Simulation summary

* Hf4SiC2P in P-6m2: PBEsol formation energy per atom -1.0 eV per atom